DFT results

We ran PBEsol on Ir4MnMo3 [No. 65] and found that its atomic volume is 14.1 Å³/atom.
We ran HSE12 on V5Se2 [No. 139] (on the lattice of Nb5Se2) and found that its average DOS within approximately ±0.2 eV of the Fermi level is 0.677 states/eV per atom.
We ran PBEsol+DMFT on Co4FeSi [No. 12] and found that its largest local d moment surviving at long times in the paramagnet is 2.280 μ_B and its maximum equal-time d-shell moment is 2.588 μ_B.
We ran PBEsol on CrAl2S4 [P-1] and found that its E_form is -0.91 eV atom⁻¹.
We ran PBEsol on TiAlLaO5 [No. 15] (+3% biaxial strain in the (001) plane, other dimensions held) and found that its strain energy is 19.70 meV/atom and its average of the two in-plane principal stresses (tension taken as positive) is 8.270 GPa.
We ran revTPSS on pseudobrookite TiGa2O5 (remark: doubtful: it includes the strain energy of another functional's geometry) and found that its E_form is -2.27 eV atom⁻¹.
When B3N2As [Fmm2] (on the lattice of B3N2P) is calculated with rev-vdW-DF2, the average DOS within approximately ±0.2 eV of the Fermi level is 0.132 states/eV per atom.
When Ba6Ni5O15 [R32] (+2% biaxial strain in the (10-10) plane, other dimensions held) is calculated with AK13, the magnetic moment per atom is 0.08 μB/atom.